Calculated properties

formula	system	method	remark	mean length of the bonds involved in the stretch [Å]
amorphous SiO₂ surface with 4.1 OH groups per nm²	band of the symmetric C-H stretch of CH3 bonded to Si (2 modes per cell) at the reacting site after the step O-H* + SiMe3(OEt) → O-SiMe2(OEt)* + CH4, cell covering 1.5 square nanometres	rev-vdW-DF2	one small patch, and a learned potential made the glass; the product may have lower forms	1.102